vdW-DF-cx predicts that Pt2GaSb (Pmn2_1) has a computed bandgap of 0.0 eV.